Calculated properties

With r2SCAN+rVV10, we obtain for TiNbSiGe (Pmm2) (-2% equibiaxial strain in (001)) a density of states N(E) averaged over approximately E_F ± 0.2 eV of 0.470 states/eV per atom.
With r2SCAN+D3(BJ), we obtain for HgPbO3 (R32) (using the HgGeO3 cell parameters) (remark: doubtful) a density of states N(E) averaged over approximately E_F ± 0.2 eV of 0.066 states/eV per atom.
Calculations on Mn2Fe3 (Fmmm) (+2.4% uniaxial strain along [010], other dimensions held) with DFT (PBEsol) yield a density of states N(E) averaged over approximately E_F ± 0.2 eV of 1.325 states/eV per atom, a spin polarisation in the vicinity of the Fermi level of 50.34 %, a maximum site-projected spin moment of 2.275 μB, a strain energy per atom of 7.397 meV/atom and a σ (uniaxial, tension positive) of 8.875 GPa.
Calculations on tetragonal BaFe2As2 (I4/mmm) (+2% equibiaxial strain in (001)) with DFT (PBE) yield a density of states N(E) averaged over approximately E_F ± 0.2 eV of 0.534 states/eV per atom.
Calculations on δ-VN with LDA (VWN) yield a density of states N(E) averaged over approximately E_F ± 0.2 eV of 0.857 states/eV per atom and an average band velocity magnitude at E_F of 4.410 10⁵ m/s.
Calculations on NiW2 (Fm-3m) with WC yield a density of states N(E) averaged over approximately E_F ± 0.2 eV of 1.274 states/eV per atom and an average band velocity magnitude at E_F of 3.526 10⁵ m/s.
With optB88-vdW, we obtain for Hf2Zr3N5 (C2/m) (-2.4% equibiaxial strain in (010)) a density of states N(E) averaged over approximately E_F ± 0.2 eV of 0.304 states/eV per atom.
Calculations on B2 CoAl (uniaxially strained by -1% along [111]) with DFT (PBE) yield a density of states N(E) averaged over approximately E_F ± 0.2 eV of 0.441 states/eV per atom, an average band velocity magnitude at E_F of 3.099 10⁵ m/s, a strain energy per atom of 1.301 meV/atom and a σ (uniaxial, tension positive) of -3.538 GPa.